Calculated properties

Compound	Symmetry	Method	Result
monoclinic In₂Ga₄Se₃S₃	#8	r2SCAN+D3(BJ)	average nearest-neighbor distance around In (CN = 4) 2.569 Å
monoclinic ScInAlN₃	#9	PBE	average nearest-neighbor distance around In (CN = 4) 2.191 Å
orthorhombic Al₂In₂AsSb₃	#35	PBEsol	average nearest-neighbor distance around In (CN = 4) 2.760 Å
monoclinic Al₃In₃SbAs₄P	#8	PBEsol	average nearest-neighbor distance around In (CN = 4) 2.631 Å; average nearest-neighbor distance around Al (CN = 4) 2.496 Å